DFT results

According to r²SCAN with HSE06 band edges, Ag on Ba's site in Ba4AgAuO6 (space group Cmcm) (site 8e at 0.35 0 0, in the growth that favours it most) has a formation energy for EF in the middle of the band gap of 1.11 eV.
According to HSE06 + SOC, electrons in MgS (space group R3m) has a thermoelectric power (TEP) at 300 K with doping of 1e+18 per cubic centimetre of -326 uV/K, a thermoelectric power (TEP) at 300 K with doping of 1e+19 per cubic centimetre of -145 uV/K and a thermoelectric power (TEP) at 300 K with doping of 1e+20 per cubic centimetre of -36 uV/K.
According to r²SCAN + SOC, tetragonal Te2Y (space group P4/nmm) (remark: The undoped crystal's own electrons and holes change the coefficient by 10 μV/K or more up to 10²⁰ per cm³ at 300 K, up to 10²¹ at 600 K and up to 10²¹ at 900 K, and the second set's often at heavier doping and lower temperature too. Those values hang on the overlap, and on giving electrons and holes the same relaxation time. r2SCAN can close a real gap) has an intrinsic S at 600 K of 2 uV/K.
At the r²SCAN + SOC level, NiAs-type manganese monoselenide shows a Mn orbital moment for magnetization along the c axis of 0.015 μ_B and a Mn orbital moment for magnetization along the a axis of 0.015 μ_B.